Calculated properties

formula; symmetry; case; functional; remark; workfunction [eV]
RhAg₂Zn₅ (100) surface; I4/mmm; t_film = 5.9 Å; r²SCAN; -; 4.3
Y₂Ir₃Ga (10-10) surface; P6₃/mmc; t_film = 4.7 Å; GGA-PBEsol; -; 3.5
Ca₆Mg₂N (111) surface; Fm-3m; t_film = 5.9 Å; GGA-PBEsol; -; 3.3
CsRhSe₂ (11-20) surface; R3m; t_film = 3.9 Å; DFT-LDA; -; 2.9
Sc3AsTe2; C2/c; (010) surface, 12.0 Å film; GGA-PBEsol; -; 3.5
Hf2TiCrN4; I-4m2; (100) surface, 6.6 Å film; GGA-PBEsol; -; 2.9
Mg₄Ir₂GeSi (11-20) surface; P-6m2; t_film = 4.2 Å; r²SCAN; -; 3.9
Au₄Cu (101) surface; I4/mmm; t_film = 11.3 Å; r²SCAN+D4; -; 5.0
SrMg₂InSn (100) surface; I4mm; t_film = 7.0 Å; r²SCAN+SOC; -; 3.6
EuIrSn2; Cmcm; (001) surface, 11.2 Å film; HSE; -; 4.0
Pb₃S₂Se (100) surface; Immm; t_film = 6.3 Å; LAK; -; 4.3
La₂Fe₂P₂N (110) surface; C2/m; t_film = 10.4 Å; HSE; -; 1.9
Ti₃GaC (101) surface; P4/mbm; t_film = 11.8 Å; HSE; -; 3.3
RuRh₄Pt₄ (100) surface; I4/mmm; t_film = 8.2 Å; HSE; -; 4.5
MgOsO₄ (010) surface; Cmmm; t_film = 6.5 Å; r²SCAN; doubtful; 6.1
Ta4AlSi; I422; (100) surface, 6.2 Å film; r²SCAN; -; 3.8